GGA-PBEsol gives In5Al2N3Sb4 [R3m] a formation energy of 0.23 eV per atom.

PET-OMat-S (machine-learned potential) gives Rh₄NiAl₅ intermetallic [P4/mmm] a formation energy of -0.99 eV per atom.